DFT results

- Rb3AgMg2Cl8 (P-3m1): r2SCAN+rVV10 shifted to the HSE06 gap refractive index perpendicular to the c axis at 589 nm 1.63, c-axis refractive index at 589 nm 1.65
- RbSrPO4 (Pnma): r2SCAN shifted to the HSE06 gap refractive index at 589 nm for light polarized along a 1.67, refractive index nb at 589 nm 1.66, c-axis refractive index at 589 nm 1.67